Calculated properties

r²SCAN ΔSCF on r²SCAN+rVV10 geometries gives a surface Hf atom (bonded to 6 O, and to F of the adsorbate; 1.1 Å below the adsorbate-free surface's top heavy atom) beside intact adsorbed HF on hydroxylated monoclinic HfO2(001), with 7.6 bridging OH per nm² (coverage 0.95 per nm²) (remark: its lab check passed, but had no case like this; at best metastable, as a reacted form is lower; less sure for a transition metal in a compound) a binding energy offset of the hafnium 4f7/2 photoemission peak from the substrate's own peak of 0.22 eV, a Hf 4f7/2 XPS shift due to initial-state effects, measured from the substrate's own peak of -0.03 eV and a Hf 4f7/2 final-state shift vs. the substrate line of 0.25 eV.